Calculated properties

| formula | space group | theory | result |
|---|---|---|---|
| 1L-tungsten disulfide/1L-BiClTe | - | HSE06 with r2SCAN's spin-orbit shift | calculated lower sheet's gap 1.54 eV; calculated upper sheet's gap 2.04 eV |
| titanium nitride (001)–rock salt-type zirconium nitride (001) interface | - | r2SCAN+rVV10 | work of separation 1.40 J/m²; work of adhesion (at most twice the metal's surface energy) 1.40 J/m²; contact angle 102 degrees; spacing 2.52 Å |
| magnesium tungstate (010) on a copper indium sulfide (101) substrate | - | r2SCAN+rVV10 with HSE06 band edges | valence offset (film less substrate) -2.32 eV; conduction offset (film less substrate) 1.31 eV |
| Mn3FeGe2 | Amm2 | r²SCAN | volume 14 Å³ per atom |